Computed values

Within DFT (r2SCAN), S-for-Al substitution at the Σ7 [-111] (321) symmetrical tilt GB of NiAl (CsCl prototype) (GB solute coverage = 1.09 atoms nm⁻²) (remark: not checked against measurements) is found to have a lowest segregation energy relative to the same kind of site in bulk NiAl (negative if bound) of -1.24 eV.